DFT results

HSE06 run on cobalt chloride (C2/m) (remark: not the ground state) finished: net spin moment = 0.00 Bohr magnetons per atom
PBE run on Si3C (R3m), -4.5% uniaxial strain along [1-100] finished: volume = 14.3 Å³/atom
PBEsol run on niobium digermanide (I4/mmm) (remark: doubtful: differences from other cells or methods may come from unequal k-meshes, smearings or other settings; without LO-TO splitting) finished: maximum zone-center phonon frequency (no LO-TO splitting) = 221 cm^-1
r2SCAN run on WMoS3Se, atomically thin sheet, uniaxial strain of +1.6% in the sheet plane, transverse to the shortest primitive vector, no Poisson relaxation (remark: doubtful) finished: electron affinity = 4.42 eV
rVV10 run on WMoSTe3 (P3m1) finished: volume = 24.3 Å³/atom
PBEsol run on silicon nitride (Fd-3m), at the lattice parameters of Ge3N4 finished: nearest-neighbor distance averaged over all atoms = 1.931 Å, average distance from the Si site to its first coordination shell = 1.968 Å
PBEsol run on InGa3P4 (Cm) finished: speed of sound (shear waves, polycrystal) = 3.219 km s⁻¹, Debye temperature from elastic constants = 383.8 K
PBEsol run on HfO2 (P42/nmc) (remark: doubtful) finished: total (electronic + ionic) dielectric constant = 61.0; vs expt.: HfO2 (phase not stated): static permittivity = 25 (gate dielectric)
PBEsol run on Be4TiV (F-43m), +1.6% biaxial strain parallel to (110) finished: calculated band gap = 0.00 eV
PET-OMat-S (machine-learned potential) run on TaFe6Si6 (P6/mmm) (remark: not the ground state) finished: bulk modulus B = 183 GPa
PBEsol run on Ge5SiN8 (I-4), -1.2% biaxial strain parallel to (001) finished: lattice parameter a = 6.688 Å, c lattice constant = 6.805 Å, density ρ = 5.491 g/cm^3, nearest-neighbor distance averaged over all atoms = 1.802 Å, minimum first-shell distance around N = 1.753 Å, longest N–neighbour distance in the first coordination sphere = 1.856 Å
PBEsol run on PtAg4 (Immm) finished: density ρ = 12.84 g/cm^3, nearest-neighbor distance averaged over all atoms = 2.813 Å, lattice parameter a = 2.831 Å, length of lattice vector b = 4.036 Å, c lattice constant = 14.19 Å, mean Ag-site bond distance (CN = 12) = 2.843 Å